We ran DFT-PBEsol on a neutral Sr-on-Mg antisite in BaSrMg2Si2 (P4mm) (24-atom cell) and found that its density of states within about 0.4 eV of the Fermi level is 0.191 states/eV per atom.